We ran SCAN on orthorhombic CdK2CsF5 (space group No. 71) (remark: doubtful: it includes the strain energy of another functional's geometry) and found that its formation energy is -2.8 eV atom⁻¹. When Y2Sc2InN5 (space group C2) is calculated with MACE-MPA-0 (machine-learned potential), the formation energy is -1.4 eV atom⁻¹.